(100)-cut slab of B1-ZnO (Fm-3m) with 8 cationic layers and vacuum on both sides, (2×2) cell, 2 HF(ads)/36 Å² on each side by r²SCAN+rVV10 (remark: not checked against measurements) => spacing between cation layers 1 and 2 (counted from the surface, mean of both faces) 2.685 Å, spacing between cation layers 2 and 3 (counted from the surface, mean of both faces) 2.136 Å, spacing between cation layers 3 and 4 (counted from the surface, mean of both faces) 2.128 Å, spacing between cation layers 4 and 5 (counted from the surface, mean of both faces) 2.132 Å
slab model of the antipolar orthorhombic Pbca Hf<sub>0.5</sub>Zr<sub>0.5</sub>O<sub>2</sub> (010) surface (free-standing, 6 cation layers), hkl for a 10.0 × 5.2 × 5.1 Å cell, Hf/Zr planes alternating, 2 × (O → NH) per face per 51 Å² by r²SCAN+rVV10 (remark: not checked against measurements; sensitive to the arrangement of H) => spacing between cation layers 1 and 2 (counted from the face with the higher vacuum level) 2.457 Å, spacing between cation layers 2 and 3 (counted from the face with the higher vacuum level) 2.633 Å, spacing between cation layers 3 and 4 (counted from the face with the higher vacuum level) 2.623 Å, spacing between cation layers 4 and 5 (counted from the face with the higher vacuum level) 2.635 Å, spacing between cation layers 5 and 6 (counted from the face with the higher vacuum level) 2.449 Å
free-standing α-Al<sub>2</sub>O<sub>3</sub>(10-10) thin film (corundum, R-3c, 12 cation layers), hkl for a 4.8 × 4.8 × 13.0 Å cell, surface substitution of 2 × (2 N for 3 O) per 62 Å² cell per side by r²SCAN+rVV10 (remark: not checked against measurements) => spacing between cation layers 1 and 2 (counted from the surface, mean of both faces) 1.330 Å, spacing between cation layers 2 and 3 (counted from the surface, mean of both faces) 1.428 Å, spacing between cation layers 3 and 4 (counted from the surface, mean of both faces) 1.395 Å, spacing between cation layers 4 and 5 (counted from the surface, mean of both faces) 1.357 Å, spacing between cation layers 5 and 6 (counted from the surface, mean of both faces) 1.383 Å, spacing between cation layers 6 and 7 (counted from the surface, mean of both faces) 1.361 Å